DFT results

Within r2SCAN, Mo3Sn (Pm-3n) (constrained to the Cr3Sn lattice) is found to have an average distance from each atom to its closest neighbor of 2.446 Å and a mean distance between the molybdenum site and the 14 closest atoms of 2.762 Å.

MgSnSSe (P63mc) (constrained to the CdSnSSe lattice) was studied in r2SCAN+rVV10, where its average distance from each atom to its closest neighbor equals 2.621 Å and its mean distance between the magnesium site and the 3 closest atoms equals 2.558 Å.

In3AlN3As (Pm) (+2.4% biaxial strain in (100), no Poisson relaxation) was studied in r2SCAN, where its average distance from each atom to its closest neighbor equals 2.122 Å, its shortest As–X distance (X in the first shell) equals 2.421 Å and its maximum first-shell As–neighbour separation r_max equals 2.616 Å.

Zr5Ge3 (P63/mcm) (+2% biaxial strain in the (0001) plane, other dimensions held) was studied in r2SCAN, where its average distance from each atom to its closest neighbor equals 2.804 Å, its shortest Zr–X distance (X in the first shell) equals 2.803 Å and its maximum first-shell Zr–neighbour separation r_max equals 3.663 Å.

Within PBEsol, SnCd4Se2Te3 (R3m) (on the lattice of SnGe4Se2Te3) is found to have an average distance from each atom to its closest neighbor of 2.899 Å and a mean distance between the cadmium site and the 6 closest atoms of 2.909 Å.

Within r2SCAN, Pd2CuAuZn (Cmcm) (on the lattice of Pd2AgAuZn) is found to have an average distance from each atom to its closest neighbor of 2.698 Å and a mean distance between the copper site and the 12 closest atoms of 2.851 Å.

Within r2SCAN+D3(BJ), InSiTe3 (P-31m) ([11-20]–[1-100] shear strain: +3%) is found to have an average distance from each atom to its closest neighbor of 2.562 Å, a shortest Si–X distance (X in the first shell) of 2.308 Å and a maximum first-shell Si–neighbour separation r_max of 2.516 Å.

Fe4PtPd (F-43m) (+2% [001] uniaxial strain, lateral dimensions fixed) was studied in PBEsol, where its average distance from each atom to its closest neighbor equals 2.487 Å, its shortest Pt–X distance (X in the first shell) equals 2.763 Å and its maximum first-shell Pt–neighbour separation r_max equals 2.900 Å.